r²SCAN+rVV10 predicts that Ag6Mo10O33 in P-1 has an E_form of -1.8 eV/atom.
DFT-r2SCAN gives LaAu2Sn in R-3m a bulk modulus B of 83 GPa.